## MgCdSi2As4 (space group I-4, #82)
r2SCAN results
a: 5.912 Å
unit-cell parameter c: 10.82 Å
density: 4.324 g/cc
nearest-neighbor distance averaged over all atoms: 2.430 Å